Computed values

compound & symmetry & theory & computed bandgap [eV] \\
\hline
CsKSe2 & Pmmn & r2SCAN+rVV10 & 1.41 \\
TaNbAuN & #63 & r2SCAN & 0.00 \\